GdLa2O4Cl (P4/mmm) by DFT-PBEsol -> effective mass of electrons 0.60 m₀
MgZn4Se4Te (R3m, no. 160) by DFT-r2SCAN -> effective mass of electrons 0.13 m₀